RhSSb in P213, no. 198 by r²SCAN → electrons per atom (filled shells, Rh 4d) 8.2, band centre from the valence band top (filled shells, Rh 4d) -2.35 eV, electrons per atom (filled shells, Sb 5s) 1.6, band centre from the valence band top (filled shells, Sb 5s) -9.03 eV, electrons per atom (filled shells, Sb 5p) 2.9, band centre from the valence band top (filled shells, Sb 5p) -3.22 eV
N3SrZr2 in Immm, no. 71 by r²SCAN → volume 15 Å³/atom
Ag5Pt in Cm, no. 8 by r²SCAN → states at the Fermi level per eV per atom of its element (Pt 5d) 0.40, states at the Fermi level per eV per atom of its element (Ag 4d) 0.050
BaGa2Sn3 in P6/mmm, no. 191 by r²SCAN → mean Bader basin volume (Ba) 30.7 Å³, mean Bader basin volume (Ga) 23.1 Å³, mean Bader basin volume (Sn) 30.9 Å³
F11LaPu2 in Ibam, no. 72 by r²SCAN+U → field gradient Vzz (La) 9.42 ×10²¹ V/m², field gradient's asymmetry (La) 0.33, quadrupole coupling size (La) 46.9 MHz, highest NQR line (La) 9.94 MHz
Ge2MgRh in Cmcm, no. 63 by r²SCAN → volume 17 Å³/atom
AuBaTe3Tm in Cmcm, no. 63 by r²SCAN+rVV10 shifted to the HSE06 gap → refractive index at long wavelengths 2.98, electronic permittivity 8.86, refractive index at 589 nm 3.43, birefringence at long wavelengths 0.106, birefringence at 589 nm 0.149, onset of direct absorption at 1 per μm 1.86 eV
Ag5Al5BaSr in Amm2, no. 38 by r²SCAN → permittivity at 633 nm (ε1) -2.4, permittivity at 633 nm (ε2) 24
MoPt4Rh4 in P1, no. 1 by r²SCAN → colour CIELAB (L*) 90, colour CIELAB (a*) 0.00, colour CIELAB (b*) 2, colour CIELAB (C*) 2
Mg2Zr in C2/m, no. 12 by r²SCAN → mean Bader basin volume (Mg) 15.5 Å³, mean Bader basin volume (Zr) 36.1 Å³
Y4GeAsS2 in P2/m by r²SCAN → nearest neighbours (Y–Ge) 2.83 Å, nearest neighbours (Y–As) 2.85 Å, nearest neighbours (Y–S) 2.86 Å
CH5N3 in P212121, no. 19 by r²SCAN+rVV10 shifted to the HSE06 gap → refractive index at 589 nm (along a) 1.75, refractive index at 589 nm (along b) 1.75, refractive index at 589 nm (along c) 1.56